Computed values

| formula | symmetry | system | functional | result |
|---|---|---|---|---|
| barium copper oxide BaCu2O2 | I4_1/amd, No. 141 | uniaxial strain ε = +3% along [001] | B3PW91 | calculated Eg^dir 3.357 eV |
| C6H5FN2 | P-1, No. 2 | - | LDA | atomic volume 9.2 Å³ per atom |
| Mg3LaZr2 | P4/mmm | - | GGA-PBEsol | atomic volume 23.5 Å³ per atom |
| cesium silver iodide Cs3Ag2I | P4/mmm, No. 123 | uniaxial strain ε = +1.5% along [100] | GGA-PBEsol | atomic volume 42.9 Å³ per atom |